Q: What does Boltzmann equation in PET-MAD, on a structure that the potential relaxed and DFT didn't give for LuCuTeSe in P3m1 (temperature: 300)?
A: The average phonon thermal conductivity at room temperature from Boltzmann transport with an ML potential is 3.73 W m⁻¹ K⁻¹, the largest principal value of the lattice thermal conductivity tensor at room temperature (machine learning interatomic potential, phonon BTE) is 4.20 W m⁻¹ K⁻¹, the smallest principal value of the MLIP-based BTE lattice thermal conductivity tensor at room temperature is 2.80 W m⁻¹ K⁻¹, the κL anisotropy (max/min) at room temperature from the phonon BTE with an ML potential is 1.50, the Tr(κL)/3 of the isotope-pure crystal at room temperature from the phonon Boltzmann equation with an ML interatomic potential is 3.74 W m⁻¹ K⁻¹ and the mean relative phonon linewidth at room temperature (BTE, machine-learning potential) is 2.52 %.

Q: What does Boltzmann equation in PET-MAD, on a structure that the potential relaxed and DFT didn't give for ThCu2P2 in P-3m1 (temperature: 300, grain: 50)?
A: The average phonon thermal conductivity at room temperature from Boltzmann transport with an ML potential is 6.16 W m⁻¹ K⁻¹, the largest principal value of the lattice thermal conductivity tensor at room temperature (machine learning interatomic potential, phonon BTE) is 7.73 W m⁻¹ K⁻¹, the smallest principal value of the MLIP-based BTE lattice thermal conductivity tensor at room temperature is 3.02 W m⁻¹ K⁻¹, the κL anisotropy (max/min) at room temperature from the phonon BTE with an ML potential is 2.56, the Tr(κL)/3 of the isotope-pure crystal at room temperature from the phonon Boltzmann equation with an ML interatomic potential is 6.21 W m⁻¹ K⁻¹ and the mean relative phonon linewidth at room temperature (BTE, machine-learning potential) is 1.36 %.

Task: estimate the Boltzmann equation in PET-MAD, on a structure that the potential relaxed and DFT didn't result for Zn4AlAsS4 in R3m (temperature: 300).
Answer: average phonon thermal conductivity at room temperature from Boltzmann transport with an ML potential 22.76 W m⁻¹ K⁻¹, largest principal value of the lattice thermal conductivity tensor at room temperature (machine learning interatomic potential, phonon BTE) 23.57 W m⁻¹ K⁻¹, smallest principal value of the MLIP-based BTE lattice thermal conductivity tensor at room temperature 21.12 W m⁻¹ K⁻¹, κL anisotropy (max/min) at room temperature from the phonon BTE with an ML potential 1.12, Tr(κL)/3 of the isotope-pure crystal at room temperature from the phonon Boltzmann equation with an ML interatomic potential 23.75 W m⁻¹ K⁻¹ and mean relative phonon linewidth at room temperature (BTE, machine-learning potential) 1.55 %

Q: What does Boltzmann equation in PET-MAD, on a structure that the potential relaxed and DFT didn't give for CaSn2P2 in R-3m (temperature: 300)?
A: The average phonon thermal conductivity at room temperature from Boltzmann transport with an ML potential is 5.40 W m⁻¹ K⁻¹, the largest principal value of the lattice thermal conductivity tensor at room temperature (machine learning interatomic potential, phonon BTE) is 6.77 W m⁻¹ K⁻¹, the smallest principal value of the MLIP-based BTE lattice thermal conductivity tensor at room temperature is 2.67 W m⁻¹ K⁻¹, the κL anisotropy (max/min) at room temperature from the phonon BTE with an ML potential is 2.54, the Tr(κL)/3 of the isotope-pure crystal at room temperature from the phonon Boltzmann equation with an ML interatomic potential is 5.75 W m⁻¹ K⁻¹ and the mean relative phonon linewidth at room temperature (BTE, machine-learning potential) is 1.10 %.

Q: What does Boltzmann equation in PET-MAD, on a structure that the potential relaxed and DFT didn't give for Ba4LaLuGa2O10 in P-1 (temperature: 300)?
A: The average phonon thermal conductivity at room temperature from Boltzmann transport with an ML potential is 1.25 W m⁻¹ K⁻¹, the largest principal value of the lattice thermal conductivity tensor at room temperature (machine learning interatomic potential, phonon BTE) is 1.29 W m⁻¹ K⁻¹, the smallest principal value of the MLIP-based BTE lattice thermal conductivity tensor at room temperature is 1.19 W m⁻¹ K⁻¹, the κL anisotropy (max/min) at room temperature from the phonon BTE with an ML potential is 1.08, the Tr(κL)/3 of the isotope-pure crystal at room temperature from the phonon Boltzmann equation with an ML interatomic potential is 1.25 W m⁻¹ K⁻¹ and the mean relative phonon linewidth at room temperature (BTE, machine-learning potential) is 4.30 %.

Q: What does Boltzmann equation in PET-MAD, on a structure that the potential relaxed and DFT didn't give for MgTe2 in Pbca (temperature: 300)?
A: The average phonon thermal conductivity at room temperature from Boltzmann transport with an ML potential is 2.95 W m⁻¹ K⁻¹, the largest principal value of the lattice thermal conductivity tensor at room temperature (machine learning interatomic potential, phonon BTE) is 3.11 W m⁻¹ K⁻¹, the smallest principal value of the MLIP-based BTE lattice thermal conductivity tensor at room temperature is 2.74 W m⁻¹ K⁻¹, the κL anisotropy (max/min) at room temperature from the phonon BTE with an ML potential is 1.13, the Tr(κL)/3 of the isotope-pure crystal at room temperature from the phonon Boltzmann equation with an ML interatomic potential is 3.12 W m⁻¹ K⁻¹ and the mean relative phonon linewidth at room temperature (BTE, machine-learning potential) is 1.50 %.

Task: estimate the Boltzmann equation in PET-MAD, on a structure that the potential relaxed and DFT didn't result for LiVMo2Se6 in P6_3/mcm (temperature: 300).
Answer: average phonon thermal conductivity at room temperature from Boltzmann transport with an ML potential 11.46 W m⁻¹ K⁻¹, largest principal value of the lattice thermal conductivity tensor at room temperature (machine learning interatomic potential, phonon BTE) 16.74 W m⁻¹ K⁻¹, smallest principal value of the MLIP-based BTE lattice thermal conductivity tensor at room temperature 0.89 W m⁻¹ K⁻¹, κL anisotropy (max/min) at room temperature from the phonon BTE with an ML potential 18.80, Tr(κL)/3 of the isotope-pure crystal at room temperature from the phonon Boltzmann equation with an ML interatomic potential 12.39 W m⁻¹ K⁻¹ and mean relative phonon linewidth at room temperature (BTE, machine-learning potential) 1.65 %

Task: estimate the Boltzmann equation in PET-MAD, on a structure that the potential relaxed and DFT didn't result for CdIn2GeP4 in I-4 (temperature: 300).
Answer: average phonon thermal conductivity at room temperature from Boltzmann transport with an ML potential 19.31 W m⁻¹ K⁻¹, largest principal value of the lattice thermal conductivity tensor at room temperature (machine learning interatomic potential, phonon BTE) 20.22 W m⁻¹ K⁻¹, smallest principal value of the MLIP-based BTE lattice thermal conductivity tensor at room temperature 17.48 W m⁻¹ K⁻¹, κL anisotropy (max/min) at room temperature from the phonon BTE with an ML potential 1.16, Tr(κL)/3 of the isotope-pure crystal at room temperature from the phonon Boltzmann equation with an ML interatomic potential 20.08 W m⁻¹ K⁻¹ and mean relative phonon linewidth at room temperature (BTE, machine-learning potential) 0.42 %